Task: estimate the PBEsol result for AgCuIn2 (space group Pmm2).
Answer: volume 18.6 A^3/atom